{"formula": "the reaction cyclo[C(CH2CH3)CH2CHCHCHCH]* → PhEt* + H* on Ru(0001)", "case": "PhEt: ethylbenzene", "xc": "rev-vdW-DF2", "remark": "this method missed its lab check", "intrinsic activation energy of the surface step, from the adsorbed reactant [eV]": 0.46}